Computed values

Calculations on substitutional Lu on the Hf site paired with substitutional W on the Hf site in monoclinic HfO2 (charge -1, spin 1, about C1 symmetry, nucleus: Hf with 7 O at 2.05 to 2.25 Å, 3.41 Å from the atom with the most spin) with PBEsol on HSE06 geometries (remark: hardly checked against measurements for such a metal; the isotropic part lacks core polarization) yield an isotropic hyperfine coupling constant of ¹⁷⁷Hf of 10.1 MHz and an axial part (A∥ − A_iso)/2 of the ¹⁷⁷Hf hyperfine tensor of -0.27 MHz.
Calculations on an intermediate of the gas-phase ligand exchange WO2Cl2 + Al(N(CH3)2)3 → WO2(N(CH3)2)Cl + Al(N(CH3)2)2Cl (singlet, with both the old and the new bonds) with ωB97X-D3(BJ) yield an entropy with respect to the infinitely separated reactants (298 K, 1 bar) of -189.1 J/(mol K) and a net charge of the first reactant fragment from Hirshfeld population analysis of -0.12 e.
With r2SCAN+rVV10, we obtain for the band of the wag of CH2 bonded to C and N (mixed with the umbrella of CH3 bonded to C; one mode per cell) at the reacting site after the step Ge-H* + Hf(NEtMe)4 → Ge-NEtMe* + HfH(NEtMe)3 on (2×1)-reconstructed Ge(100) surface with each dimer atom capped by a single H (computational cell 1.3 nm² in area) (remark: not checked against measurements; the product may have lower forms) an infrared band strength per cell for out-of-plane polarisation of 1.4 km/mol.
With RPBE//r2SCAN+rVV10, we obtain for the reaction Mg(CF3COO)* + F* → Mg vacancy + MgF(CF3COO)(g) at a top Mg atom (originally bonded to 5 F) on (110) MgF2 (periodic surface cell, 1.58 nm² in area) (remark: not checked against measurements) an E_des(etch product) of 3.93 eV.